r2SCAN run on CdZn₂STe₂ (#156), neutral Cd vacancy, supercell of 24 atoms finished: calculated widest DOS gap near the Fermi level E_F = 1.778 eV, calculated HOMO-LUMO energy gap ΔE_HL = 0.000 eV
LDA run on La₄NS₃Cl₃ (#186), Si at the N position, 1 out of 4 finished: calculated widest DOS gap near the Fermi level E_F = 1.263 eV, calculated HOMO-LUMO energy gap ΔE_HL = 0.000 eV
HSE06 run on MgZnSe₂ (#8), (101̄0) biaxial strain ε = +0.8% (a {211} plane of the underlying cubic structure) finished: calculated widest DOS gap near the Fermi level E_F = 2.706 eV, calculated HOMO-LUMO energy gap ΔE_HL = 2.706 eV
HSE06 run on YMoN₃ (#63), S at the N position (3-fold site), 8.33% S substitution finished: calculated widest DOS gap near the Fermi level E_F = 1.195 eV, calculated HOMO-LUMO energy gap ΔE_HL = 0.000 eV